Computed values

Task: estimate the r2SCAN+rVV10 result for OsOI₂Cl (C2/m, No. 12).
Answer: formation energy -0.5 eV/atom

Task: estimate the r²SCAN result for LaMnAlGe2 (I-4m2).
Answer: formation energy -0.6 eV/atom

Task: estimate the r2SCAN+U result for Pb2CuPuO8 (C2/m).
Answer: formation energy -1.5 eV/atom

Task: estimate the r2SCAN+rVV10 result for C30H26N8NiO4S6 (P-1).
Answer: formation energy 0.0 eV/atom

Task: estimate the r2SCAN+rVV10 result for NaPb₂InCl₆ (R3, No. 146).
Answer: formation energy -1.4 eV/atom

Q: What does r²SCAN give for Ti₈IrSn₂ (Immm, No. 71)?
A: The formation energy is -0.4 eV/atom.

Q: What does r²SCAN give for Ba₈Sr₂In (P1̄, No. 2)?
A: The formation energy is -0.1 eV/atom.

Task: estimate the r2SCAN+U+rVV10 result for K₂AgMoBr₆ (R3̄m, No. 166).
Answer: formation energy -1.2 eV/atom

Task: estimate the r²SCAN result for Mg₂Pd₃Zn₃ (Pmmm, No. 47).
Answer: formation energy -0.5 eV/atom

Task: estimate the r²SCAN result for Ba2HoCu4O8 (Cmmm).
Answer: formation energy -1.9 eV/atom

Task: estimate the r²SCAN result for Ca2Pd5Bi (I4mm).
Answer: formation energy -0.6 eV/atom

Q: What does r²SCAN give for K₃MoH₈ (I4̄2m, No. 121)?
A: The formation energy is -0.3 eV/atom.

Q: What does r2SCAN+rVV10 give for Ba7ZnBi2O2 (I4/mmm)?
A: The formation energy is -1.5 eV/atom.

Task: estimate the r2SCAN+rVV10 result for potassium hexaiodoplatinate (K₂PtI₆) (P4/mnc, No. 128).
Answer: formation energy -0.9 eV/atom

Task: estimate the r²SCAN result for ScPd₂Al₂ (C2/m, No. 12).
Answer: formation energy -0.8 eV/atom

Q: What does r2SCAN+rVV10 give for C₃₂H₃₆Br₂N₄ (P1̄, No. 2)?
A: The formation energy is -0.1 eV/atom.

Q: What does r2SCAN+rVV10 give for KPbCuCl₆ (C2, No. 5)?
A: The formation energy is -1.2 eV/atom.

Q: What does r2SCAN+U+rVV10 give for CuZn₂Cl₆ (C2/c, No. 15)?
A: The formation energy is -1.1 eV/atom.

Q: What does r2SCAN+rVV10 give for ordered Y₂Se₂.₅S₀.₅ (C2/m, No. 12)?
A: The formation energy is -2.1 eV/atom.

Task: estimate the r²SCAN result for Ag₇ZnAl₄ (C2/m, No. 12).
Answer: formation energy 0.0 eV/atom

Q: What does r²SCAN give for CoNi₂Pt (I4̄m2, No. 119)?
A: The formation energy is -0.1 eV/atom.

Q: What does r2SCAN+rVV10 give for Ta4S9Cl8 (I4mm)?
A: The formation energy is -1.2 eV/atom.

Task: estimate the r2SCAN+rVV10 result for KSb₂Se₄ (P1̄, No. 2).
Answer: formation energy -0.6 eV/atom

Q: What does r2SCAN+rVV10 give for PbSiSe3 (C2/m)?
A: The formation energy is -0.6 eV/atom.